Crystal & Case & Theory & Remark & Standard Gibbs free energy change at 25 °C [kJ mol⁻¹] \\
\hline
aqueous conversion of [Fe(C3H3O4)(H2O)5]⁺ (octahedral, quintet, ligand bound by 1 carboxyl O, protonated at carboxyl O) to [Fe(C3H3O4)(H2O)3]⁺ (trigonal bipyramidal, quintet, ligand bound by 2 carboxyl O, protonated at carboxyl O) & balanced by liquid water; ligand, in any protonation state: malonate & ωB97M-V/SMD//B3LYP-D4 with no outer waters & not checked against measurements & 9.7 \\